Calculated properties

According to DFT-r2SCAN, ZnGa2SeTe3 [P1] has a K0 of 37 GPa.